Computed values

Crystal	Symmetry	Theory	Electrons per atom (filled shells, Se 4p)	Band centre from the Fermi level (filled shells, Se 4p) [eV]
NiBiSe	No. 198	DFT-r2SCAN	4.6	-3.95